Simulation summary

Calculations on TiZrHf2Sr4O12 [#83] with MACE-MPA-0 (machine-learned potential) (remark: doubtful: the cell and its end members may not have kept one structure) yield an energy of mixing from Sr2HfTiO6 and Sr2HfZrO6 in the P4/mbm structure of 6.976 meV/atom.